DFT results

lone Ag ad-atom directly on AlN(10-10), with no layer in between by r²SCAN+rVV10 -> distance to the nearest N atom (at the easiest hop's saddle) 2.60 Å, height above the clean surface's outermost atom (at the easiest hop's saddle) 1.65 Å, Bader charge (at the easiest hop's saddle) -0.07 e, magnitude of its Hirshfeld spin moment (at the easiest hop's saddle) 0.45 μB